First-principles data

r²SCAN shifted to the HSE06 gap with spin–orbit coupling gives CsPbYI₆ in No. 149 a real part of the refractive index at 589 nm with the electric field perpendicular to c of 2.19 and an index of refraction along c at a wavelength of 589 nm of 2.11.
r2SCAN predicts that InSiP₃ in No. 62 has an electron effective mass along a of 0.25 m0, an electron effective mass along [010] of 0.55 m0 and an electron effective mass along [001] of 0.80 m0.
r²SCAN+rVV10 predicts that Tl₂MnCr₂Te₆ in No. 12 has a mean Bader basin volume V_Bader of Tl of 30.6 Å3, a mean Bader basin volume V_Bader of Mn of 12.8 Å3, a mean Bader basin volume V_Bader of Cr of 12.4 Å3 and a mean Bader basin volume V_Bader of Te of 37.0 Å3.
r2SCAN predicts that ScMgPd₂ in No. 123 has a plasma energy of 6.27 eV, an rms Fermi velocity ⟨v_F²⟩^(1/2) of 7.73 ×10⁵ m/s, a ρλ of 10.0 ×10⁻¹⁶ Ω m², an ωp,min of 6.06 eV, an ωp,max of 6.65 eV and a resistivity × MFP along the best axis of 8.49 ×10⁻¹⁶ Ω m².
r2SCAN gives Sc6Sb3TeSe2 in C2/m a mean Bader basin volume V_Bader of Sc of 12.1 Å3, a mean Bader basin volume V_Bader of Sb of 37.3 Å3, a mean Bader basin volume V_Bader of Te of 37.2 Å3 and a mean Bader basin volume V_Bader of Se of 31.6 Å3.
r2SCAN predicts that Mg₂Si (magnesium silicide) in No. 225 has a n(Si 3p) per atom summed over filled states of 4.6 and a normalized first moment of the occupied Si 3p projected density of states about the VBM of -2.24 eV.
r2SCAN predicts that Ni5Ga3 in Cmmm has an unscreened intraband plasma energy of 4.06 eV, a lowest principal unscreened plasma frequency of 3.67 eV, a lowest plasmon energy ħω_pl of 17.60 eV, a Q_LSP (−ε′/ε″) at 633 nm of 0.55, a solar absorptivity of the opaque material of 38 % and a visible light transmission (VLT) through a 10 nm film of 30 %.
r2SCAN gives Hf₂Ni₃Zn₂ in No. 166 a magnitude of the Zn quadrupole coupling constant of 12.8 MHz and a highest pure quadrupole resonance frequency of zinc of 3.85 MHz.
r2SCAN gives Ba2Cu4USe6 in P21/c a U local moment of 2.05 μB.
r2SCAN gives WMnIr2 in P4/mmm a logarithmic volume derivative of the magnetic moment of 2.34 and a bulk modulus (K) of 281 GPa.
r2SCAN predicts that ZrAgAu in No. 187 has a mean net atomic charge of Zr from Bader analysis of 1.39 e, a mean net atomic charge of Ag from Bader analysis of -0.43 e and a mean net atomic charge of Au from Bader analysis of -0.96 e.
r²SCAN+rVV10 gives KUH₂Cl₈ in No. 2 an average electron effective mass of 15.00 m0.